Au-In compound AuIn2 (space group Pnma), -1.6% equibiaxial strain in (100); r²SCAN (remark: doubtful); density of states within about 0.4 eV of the Fermi energy: 0.354 states/eV per atom
Cu7MgS5Se3 (space group P3m1); r²SCAN; density of states within about 0.4 eV of the Fermi energy: 0.754 states/eV per atom